Ti2CN (I41/amd), Fe_i defect, alloy with an ordered atomic arrangement
functional: PBEsol on r2SCAN geometries
local magnetic moment on Fe: 0 Bohr magnetons

Mo2N (I41/amd), Fe diffusing interstitially
functional: optB86b-vdW on r2SCAN geometries
magnetic moment of Fe at the transition state: 0 Bohr magnetons